DFT results

Formula, Symmetry, Case, Theory, Remark, Result
aminated m-HfO2(001) (3.8 μ-NH2 and 3.8 μ-OH per nm²), -, "reaction O-H* + SiMe3(NMe2) → O-SiMe3* + HNMe2 (SiMe3(NMe2) = (dimethylamino)trimethylsilane), supercell area 1.06 nm², p_gas = 10 Pa", transition-state theory on optB88-vdW//r2SCAN+rVV10, r2SCAN+rVV10 missed its lab check on sticking probabilities; a lower path may exist; the slab has a lower form; with estimated vibrations, "log10 of the net rate per site in s⁻¹, ignoring competing reactions (150 °C) -18.5; log10 of the net rate per site in s⁻¹, ignoring competing reactions (250 °C) -15.4; log10 of the net rate per site in s⁻¹, ignoring competing reactions (350 °C) -13.3; log10 of the net rate per site in s⁻¹, ignoring competing reactions (450 °C) -11.8"
gas-phase dissociative ionization e⁻ + Zr(OMe)3 → Zr(OMe)2⁺ + OCH3 + 2 e⁻, -, -, PBE0-D3(BJ)//ωB97X-D3(BJ), not checked against measurements, thermochemical threshold energy at 0 K 10.71 eV
otherwise clean Si(001)-2×1, -, "reaction PH2* → PH* + H* (decomposition of an adsorbed fragment; the group's H moves to a surface Si atom that is two bonds from its site, and its P atom bonds to a surface Si atom that is two bonds from its site) at the two atoms of one dimer (Si-PH2 and Ge-H), 2.36 nm² cell", rev-vdW-DF2//r2SCAN+rVV10, r2SCAN+rVV10 missed its lab check on barriers; a bare dimer is flat rather than buckled in some state; a spin crossing wasn't calculated; its electronic state is in doubt, activation barrier 1.21 eV; reverse barrier 1.26 eV
two-atom system of uncharged Na and I in free space, -, "head-on approach along the lowest potential curve found, at the stated c.m. energy", scalar-relativistic PBE0, not checked against measurements, distance of closest approach (at 1000 eV) 0.520 Å; distance of closest approach (at 3000 eV) 0.3478 Å
CH3CCH on Rh(111), -, -, optB88-vdW//rev-vdW-DF2, the same calculation in rev-vdW-DF2 missed its lab check on binding energies, harmonic free energy of adsorption at 10 Pa (200 °C) -1.42 eV; harmonic free energy of adsorption at 10 Pa (300 °C) -1.16 eV; harmonic free energy of adsorption at 10 Pa (400 °C) -0.90 eV
cubic copper (Cu), Fm-3m, "Ta_Cu-B_i pair, supercell, N_sites = 108", r2SCAN, -, Ta-B distance (in the most stable configuration found) 2.44 Å
"alpha-cristobalite SiO2 (101) surface, single silanol coverage 4.9 /nm²", -, "reaction O-Ru(C5H5)* + N2H4 → O-Ru(NHNH2)* + CpH (co-reactant's ligand exchange; following O-H* + RuCp2 → O-Ru(C5H5)* + CpH; the grafted Ru is bonded to one O and one OH of the surface), 1.63 nm² simulation cell", r2SCAN+rVV10, not checked against measurements, "adsorption energy before reaction (negative if bound) -1.60 eV; reaction energy (from the separated reactants to the separated products) 2.41 eV; reaction energy (from the separated reactants to the separated products, at the best site found) 1.66 eV; reaction energy (from the separated reactants to the adsorbed products, before desorption) -0.44 eV; desorption energy of the gaseous product 2.85 eV"
the gas-phase dissociative ionization e⁻ + HfCl2 → HfCl⁺ + Cl + 2 e⁻, -, -, r2SCAN-D4//ωB97X-D3(BJ), not checked against measurements, thermochemical threshold energy at 0 K 12.23 eV
W adatom on a freestanding 2H-MoTe2 monolayer, -, -, rev-vdW-DF2, -, most stable charge with Fermi level in mid gap 0.00 e
third transition state in the aqueous cleavage of the Ge-O bond of Ge(OH)2F-OGe(OH)3 (a cluster model of GeO2) by acid hydrolysis with H3O⁺, -, "3 further explicit waters, etchant at 1 mol/L, associative path; at this point: H transfer", ωB97M-V/SMD//B3LYP-D4, -, Ge-O Wiberg bond order (bond to the leaving group) 0.48; intrinsic atomic orbital charge on the central Ge 1.78 e; intrinsic atomic orbital charge on the leaving O -0.87 e
two-atom system of uncharged H and Cs in free space, -, "head-on approach along the lowest potential curve found, at the stated c.m. energy", scalar-relativistic Hartree-Fock, not checked against measurements, distance of closest approach (at 1000 eV) 0.2142 Å; distance of closest approach (at 3000 eV) 0.1138 Å
gas-phase reaction SnF4 → SnF3 + F, -, -, a collision-limit estimate on PBE0-D3(BJ), not checked against measurements, log10 of an upper bound on the high-pressure rate constant in s⁻¹ (200 °C) -29.5; log10 of an upper bound on the high-pressure rate constant in s⁻¹ (300 °C) -21.3; log10 of an upper bound on the high-pressure rate constant in s⁻¹ (400 °C) -15.5
monoclinic gallium oxide (Ga2O3), C2/m, "β-Ga2O3-type structure, b < c < a, β = 104°, equibiaxial tensile strain in the (001) plane, relaxed along the plane normal", r2SCAN, -, mean in-plane true stress (at 0.8% biaxial strain) 2.76 GPa; mean in-plane true stress (at 2% biaxial strain) 7.02 GPa; mean in-plane true stress (at 4% biaxial strain) 13.5 GPa
B3 aluminum arsenide, -, "vacant Al site (VAl), energetically preferred configuration in each charge state", HSE06, the spin is unsure; not checked against measurements, "relaxation volume (charge -1, Fermi level at the valence band top) -7.2 Å³; relaxation volume (charge -1, Fermi level at the conduction band bottom) -3.8 Å³; slope of the formation energy with tensile biaxial strain in the (001) plane (charge -1, Fermi level at the valence band top, minimum over orientations) 4 meV/%; slope of the formation energy with tensile biaxial strain in the (001) plane (charge -1, Fermi level at the valence band top, maximum over orientations) 51 meV/%; slope of the formation energy with tensile strain under uniaxial stress along [110] (charge -1, Fermi level at the valence band top, minimum over orientations) -22 meV/%; slope of the formation energy with tensile strain under uniaxial stress along [110] (charge -1, Fermi level at the valence band top, maximum over orientations) 26 meV/%"
aqueous cleavage of the In-O bond of [In(OH)3-OSi(OH)3]⁻ (a cluster model of a silicate of In) by H2O2 (keeping its O-O bond), -, "3 additional explicit waters, etchant concentration 1 mol/L, via initial coordination of the entering group to the metal", LC-ωPBE-D3(BJ)/SMD//B3LYP-D4, "this method missed its lab check; the metal has fewer neighbors than in many solids, so may react far more easily than its film; the metal may hold too few waters; ωB97M-V's barriers on metals are below measured ones; forms with a further bridge, which can be much lower, were left out", "Gibbs energy barrier at 25 °C (largest rise from the reactants or any minimum reached first) 36.0 kJ/mol; log10 of the Eyring rate per bond in s⁻¹ (25 °C, 1 mol/L of etchant) 6.5"
clean Al(110) surface after uptake of 13.3 S atoms/nm², -, "removal of one surface atom as Al(g), in-plane supercell area: 0.90 nm2", rev-vdW-DF2//r2SCAN+rVV10, "not checked against measurements; a rebuilt layer, which a real surface needn't reach; an upper bound", "removal energy (at the easiest site found, with any ligands taken from the surface) 4.05 eV"